Computed values

RPBE gives orthorhombic Ag$_3$Sn (space group Pmmn) (D0a, b < c < a, uniaxial tension along [100], other stresses relaxed) (remark: the same calculation in r2SCAN missed its lab check) an ideal tensile strength (first maximum of the true stress) of 2.12 GPa. DFT (PBEsol) predicts that cubic potassium tantalate (space group Pm$\bar{3}$m) (cubic perovskite phase, loaded in tension along [100] under uniaxial-stress conditions) (remark: the same calculation in r2SCAN missed its lab check; in r2SCAN an instability sets in before the peak) has an ideal tensile strength (first maximum of the true stress) of 32.5 GPa. DFT (PBEsol) predicts that orthorhombic platinum silicide (space group Pnma) (MnP-type, b < a < c, uniaxial tension along [100], all other stress components relaxed) (remark: the same calculation in r2SCAN missed its lab check; in r2SCAN the structure is unstable, or nearly so, even before it's strained; earlier instabilities weren't tested) has an ideal tensile strength (first maximum of the true stress) of 12.5 GPa. r2SCAN meta-GGA gives hexagonal vanadium aluminum carbide (space group P6$_3$/mmc) (MAX phase, [2$\bar{1}$$\bar{1}$0] uniaxial tension, transverse stresses relaxed) (remark: this method missed its lab check; run without spin, though a magnetic state lies lower at the highest stress; in r2SCAN an instability sets in before the peak) an ideal tensile strength (first maximum of the true stress) of 34.2 GPa and a normalised ideal strength σ$_{id}$/E of 0.110. optB88-vdW predicts that hexagonal boron nitride (space group P6$_3$/mmc) (layered hexagonal structure, uniaxial tension along [2$\bar{1}$$\bar{1}$0], other stresses relaxed) (remark: the same calculation in r2SCAN+rVV10 missed its lab check; in r2SCAN+rVV10 an instability sets in before the peak) has an ideal tensile strength (first maximum of the true stress) of 107.5 GPa. DFT (PBEsol) predicts that an ordered alloy with Ga on 1 of 16 Ru sites in Ru (space group P63/mmc) (neutral Ru15Ga cell of symmetry P-6m2, in tension along [0001], other stresses relaxed) (remark: not checked against measurements; earlier instabilities weren't tested; the pure host has one before its peak) has an ideal tensile strength (first maximum of the true stress) of 34.5 GPa, an engineering strain at the peak of the tensile stress–strain curve of 12.5 % and a relative change in theoretical tensile strength σ$_{th}$ vs. the pure host of -27.6 %. HSE06 on r2SCAN geometries predicts that cubic strontium fluoride (space group Fm$\bar{3}$m) (cubic fluorite phase, [111] tensile loading, zero lateral and shear stresses) (remark: the same calculation in r2SCAN missed its lab check) has a theoretical tensile strength (estimated at the strain of the r2SCAN stress peak) of 5.97 GPa. DFT (PBEsol) predicts that CuI (space group F-43m) (in tension along [111], other stresses relaxed) (remark: the same calculation in r2SCAN missed its lab check; the functionals may not fail in the same way) has an ideal tensile strength (first maximum of the true stress) of 8.49 GPa. RPBE gives cubic boron arsenide (space group F$\bar{4}$3m) (tensile axis [111], superimposed isotropic tension held at 2 GPa, remaining stresses relaxed, with the hydrostatically expanded crystal as the stress and strain reference) (remark: not checked against measurements) an ideal tensile strength (first maximum of the true stress) of 22.5 GPa and an engineering strain at the peak of the tensile stress–strain curve of 13.8 %. RPBE gives hexagonal rhenium (space group P6$_3$/mmc) (under uniaxial tension along [10$\bar{1}$0], all other stress components relaxed) (remark: the same calculation in r2SCAN missed its lab check; in r2SCAN the structure is unstable, or nearly so, even before it's strained; earlier instabilities weren't tested) an ideal tensile strength (first maximum of the true stress) of 43.5 GPa. DFT (PBEsol) predicts that the Σ3 (55-1)/(117)[1-10] asymmetric tilt grain boundary in fcc Cu (tension normal to the boundary at 0 K, lateral lattice fixed, 53-site bicrystal, minimum width 2.5 Å, boundary spacing 13 Å, 450 eV cutoff) (remark: not checked against measurements; a rearranged structure's, as its atoms slid first; usually a few % past an instability) has a peak normal stress σ$_{max}$ in an ab initio tensile test of 16.0 GPa. DFT (PBEsol) predicts that rhombohedral gallium oxide (space group R$\bar{3}$c) (corundum structure, uniaxial tension along [10$\bar{1}$0], all other stress components relaxed) (remark: the same calculation in r2SCAN missed its lab check) has an ideal tensile strength (first maximum of the true stress) of 16.4 GPa. r2SCAN meta-GGA predicts that the Σ11 (332)[1-10] symmetric tilt grain boundary in bcc Mo (tension normal to the boundary at 0 K, lateral lattice fixed, 38-site bicrystal, minimum width 4.5 Å, boundary spacing 13 Å, 450 eV cutoff) (remark: not checked against measurements; usually a few % past an instability) has a peak normal stress σ$_{max}$ in an ab initio tensile test of 27.2 GPa. r2SCAN meta-GGA gives cubic cadmium telluride (space group F$\bar{4}$3m) (under uniaxial tension along [211], all other stress components relaxed) (remark: this method missed its lab check) an ideal tensile strength (first maximum of the true stress) of 6.33 GPa and a normalised ideal strength σ$_{id}$/E of 0.159. r2SCAN meta-GGA gives TiSi2 (space group Cmcm) (C49 structure, axes a < c < b, in tension along [100], other stresses relaxed) (remark: this method missed its lab check; in r2SCAN an instability sets in before the peak) an ideal tensile strength (first maximum of the true stress) of 24.3 GPa and a normalised ideal strength σ$_{id}$/E of 0.098. RPBE gives ZnS (space group P63mc) (wurtzite structure, in tension along [2-1-10], other stresses relaxed) (remark: the same calculation in r2SCAN missed its lab check) an ideal tensile strength (first maximum of the true stress) of 9.19 GPa.